compound	space group	case	method	remark	result
LiFeAs2O7	C2, monoclinic	substitutional Si impurity at the As site, 1 in 6	HSE06 hybrid DFT	doubtful: it includes the strain energy of another functional's geometry	substitution energy -2.3 eV
CdI2-type calcium diiodide	-	two-dimensional structure, 1 layer	rVV10	-	electron affinity 3.0 eV
AcZnPO	P4/nmm, tetragonal	-	mBEEF	doubtful: it includes the strain energy of another functional's geometry	energy of formation -2.0 eV/atom
(100) Ir8Rh surface	I4/mmm, tetragonal	16.2 Å film	DFT (PBEsol)	-	work function 5.0 eV
Pb3Sn2STe4	R3m, rhombohedral	-	r2SCAN meta-GGA	doubtful	hole mass (harmonic mean over directions) 0.238 m_e
GdP5	P21/m	(001) surface, 5.2 Å film	r2SCAN meta-GGA	doubtful: the cells may differ in a second way, such as a distortion that only some of them made, so their differences needn't come from the stated change	surface energy 1.0 J/m2
(110) cubic potassium germanium fluoride surface	-	11.6 Å film	r2SCAN meta-GGA	-	ionization energy 9.1 eV
WAlO4	C2/m, monoclinic	substitutional vanadium impurity at the W site, 1 in 6	DFT (PBEsol)	-	net spin moment of the cell 1 μB; largest spin moment on one atom 0.678 μB